Computed values

compound; symmetry; system; observed; theory; remark; result
(0001) beta-GaSe surface; -; -; GaSe (phase not stated): ionisation energy = 5.4 eV, electron affinity = 3.35 eV; HSE06, as a correction to r2SCAN+rVV10; -; "ionisation energy by HSE06 5.35 eV; electron affinity by HSE06 at the most stable face 3.59 eV"
Cs₂AgYCl₆ (cesium silver yttrium chloride); Fm-3m; (110) face, against: InP; -; HSE06, as a correction to r2SCAN+rVV10; about 1.4 eV less on a face of like energy; "ionisation energy by HSE06 7.54 eV; electron affinity by HSE06 2.13 eV"
(0001) Cs₃KO₆Te₂ surface; P-3m1; -; -; HSE06, as a correction to r2SCAN+rVV10; about 0.5 eV more on a face of like energy; "ionisation energy by HSE06 4.62 eV; electron affinity by HSE06 -0.03 eV"
catangasite (Ca₃Ga₃O₁₄Si₂Ta); -; (10-10) face, against: SiC; -; HSE06, as a correction to r2SCAN; -; "ionisation energy by HSE06 8.74 eV; electron affinity by HSE06 2.86 eV"
Mg₃CdS₄ (magnesium cadmium sulfide); I4/mmm; (001) face, against: water; -; HSE06, as a correction to r2SCAN+rVV10; -; "ionisation energy by HSE06 5.37 eV; electron affinity by HSE06 3.42 eV"
MoSeS; P-3m1; (0001) surface; -; HSE06, as a correction to r2SCAN+rVV10; edges about 0.7 eV deeper on a face of like energy; "ionisation energy by HSE06 4.97 eV; electron affinity by HSE06 at the most stable face 3.75 eV"
(100) GeO₆Si₂ surface; Pnma; against: GaAs; -; HSE06, as a correction to r2SCAN; -; "ionisation energy by HSE06 9.60 eV; electron affinity by HSE06 3.64 eV"
(0001) Ge₁₁Hf₂O₃₀Pb₂ surface; P-31m; -; -; HSE06, as a correction to r2SCAN+rVV10; about 1.6 eV less on a face of like energy; "ionisation energy by HSE06 10.83 eV; electron affinity by HSE06 at the most stable face 8.16 eV"
(0001) Ba₂Cd₃Mo₃O₁₈Sr₄ surface; P-3; against: GaAs; -; HSE06, as a correction to r2SCAN+rVV10; -; "ionisation energy by HSE06 5.87 eV; electron affinity by HSE06 2.09 eV"
AgIn2SbTe2; I-4m2; (001) surface; -; HSE06, as a correction to r2SCAN+rVV10; -; "ionisation energy by HSE06 5.04 eV; electron affinity by HSE06 at the most stable face 4.41 eV"
Ag₂HfCl₆ (silver hafnium chloride); R-3; (0001) face; -; HSE06, with the vacuum from r2SCAN+rVV10; -; "ionisation energy by HSE06 8.17 eV; electron affinity by HSE06 at the most stable face 3.62 eV"
BaIn2SiSe6; I422; (100) surface, against: water; -; HSE06, as a correction to r2SCAN+rVV10; -; "ionisation energy by HSE06 6.30 eV; electron affinity by HSE06 3.57 eV"
Gd₂ScGaO₆ (gadolinium scandium gallium oxide); P2₁/c; (010) face, against: GaN; -; HSE06, as a correction to r2SCAN; -; "ionisation energy by HSE06 7.38 eV; electron affinity by HSE06 0.99 eV"
(010) Cd₅ClHS₅ surface; Pmn2₁; -; -; HSE06, as a correction to r2SCAN+rVV10; -; "ionisation energy by HSE06 6.95 eV; electron affinity by HSE06 at the most stable face 4.67 eV"
(100) FO₈PW₂ surface; C2; -; -; HSE06, as a correction to r2SCAN+rVV10; -; "ionisation energy by HSE06 9.41 eV; electron affinity by HSE06 at the most stable face 6.59 eV"
(001) Cs₄CuLi₃S₂Se₂ surface; P-4m2; -; -; HSE06, as a correction to r2SCAN+rVV10; -; "ionisation energy by HSE06 1.98 eV; electron affinity by HSE06 at the most stable face -0.78 eV"
LiAl2SbTe2; I-4m2; (001) surface; -; HSE06, as a correction to r2SCAN+rVV10; -; "ionisation energy by HSE06 4.18 eV; electron affinity by HSE06 at the most stable face 2.14 eV"
(010) C₁₈GeSi₁₇ surface; Pm; against: Si; -; HSE06, as a correction to r2SCAN+rVV10; -; "ionisation energy by HSE06 6.25 eV; electron affinity by HSE06 3.21 eV"
RuOsS₄ (ruthenium osmium sulfide); P2₁/c; (010) face, against: TiO2; -; HSE06, with the vacuum from r2SCAN+rVV10; -; "ionisation energy by HSE06 5.53 eV; electron affinity by HSE06 4.50 eV"
CsYMgTe3; Cmcm; (010) surface; -; HSE06, as a correction to r2SCAN+rVV10; -; "ionisation energy by HSE06 3.28 eV; electron affinity by HSE06 at the most stable face 0.87 eV"
(110) Ga₂O₅Si surface; Pnnm; against: GaAs; -; HSE06, as a correction to r2SCAN+rVV10; -; "ionisation energy by HSE06 10.10 eV; electron affinity by HSE06 4.95 eV"
(010) ClF₂Sc surface; Cmcm; -; -; HSE06, as a correction to r2SCAN+rVV10; -; "ionisation energy by HSE06 9.33 eV; electron affinity by HSE06 at the most stable face 3.77 eV"
(110) Li₂O₄Te surface; Pbcn; -; -; HSE06, as a correction to r2SCAN+rVV10; -; "ionisation energy by HSE06 8.24 eV; electron affinity by HSE06 at the most stable face 4.00 eV"
RbNaLiCuTe2; P3m1; (10-13) surface; -; HSE06, as a correction to r2SCAN+rVV10; "from the mean of two faces 0.3 eV apart; about 1.4 eV less on a face of like energy; a learned potential puts a cut that couldn't be used 0.06 J/m² lower"; "ionisation energy by HSE06 3.99 eV; electron affinity by HSE06 at the most stable face 1.77 eV"